crystal; theory; volume [Å³ per atom]
B1 cobalt monocarbide; DFT-r2SCAN; 8